Calculated properties

- ScAlCl6 (space group R3), sheet, 1 layer: r2SCAN ionization potential 8.39 eV
- yttrium tantalate(100) (space group Pmn21, orthorhombic), 10.6 Å thick film: PBEsol (remark: doubtful: the cells may differ in a second way, such as a distortion that only some of them made, so their differences needn't come from the stated change) ionization potential 5.79 eV
- sodium gallate, (010) thin film, ≈7-Å-thick layer: WC ionization potential 5.70 eV
- Cu2SnCl6 (space group R-3, rhombohedral), 2D form, 2-layer stack: HSEsol ionization potential 7.04 eV
- WVO4(010) (space group Pbcn, orthorhombic), 16.6 Å thick film: HSE06 (remark: not the ground state; doubtful: the cells may be in different spin or electronic states, so their differences needn't come from the stated change) ionization potential 5.84 eV
- InAlO3, (100) thin film, ca. 10 Å thick, in the ordered crystal's own setting: HSE06 ionization potential 7.76 eV
- KYbS2, (11-20) thin film, thickness ~8 Å, Rb replacing the outermost K atoms: PBEsol (remark: 4f levels left out) ionization potential 4.41 eV
- In2PAs(010) (space group Pmc21, orthorhombic), 14.6 Å thick film: r2SCAN ionization potential 5.10 eV
- Rb3K2AgSb2(11-20) (space group R-3m, rhombohedral), 9.1 Å thick film: MS-B86bl ionization potential 2.53 eV
- In4Se3S, 2D form: HSE06 (remark: doubtful) ionization potential 6.56 eV
- Mg2HgZnTe4(11-20) (space group P3m1, trigonal), 6.7 Å thick film: AM05 ionization potential 5.35 eV
- MgCdZnS3(10-10) (space group P63mc, hexagonal), 6.9 Å thick film: HSE06 ionization potential 5.07 eV
- pyrite-type iron ditelluride(001), 6.2 Å thick film: r2SCAN ionization potential 4.88 eV
- MgZn2O3(110) (space group C2221, orthorhombic), 8.6 Å thick film: HISS ionization potential 7.62 eV
- HgZn3Te4(010) (space group Cm, monoclinic), 4.4 Å thick film: BEEF-vdW ionization potential 5.52 eV
- Al2WO6(11-20) (space group P-31m, trigonal), 9.5 Å thick film: HLE17 ionization potential 9.12 eV
- Ga2TeS (space group C2/m), sheet, 1 layer: HSE06+D3 ionization potential 6.03 eV
- CaCu2GeSe4(100) (space group I-42m, tetragonal), 15.2 Å thick film: r2SCAN ionization potential 5.01 eV
- CaYCuTe3(010) (space group P21/m, monoclinic), 4.2 Å thick film: r2SCAN ionization potential 5.15 eV
- ZrPbO4(110) (space group I41/a, tetragonal), 5.5 Å thick film: PBEsol ionization potential 5.91 eV
- Rb5Au3O2(100) (space group Pbam, orthorhombic), 7.3 Å thick film: AM05 ionization potential 2.36 eV
- Y2ScAlO6(11-20) (space group R-3, rhombohedral), 10.9 Å thick film: PBEsol ionization potential 6.01 eV
- RbTlI2(10-10) (space group R-3m, rhombohedral), 7.2 Å thick film: N12-SX ionization potential 4.76 eV
- RbCdInCl6(11-20) (space group P312, trigonal), 6.7 Å thick film: HISS ionization potential 9.04 eV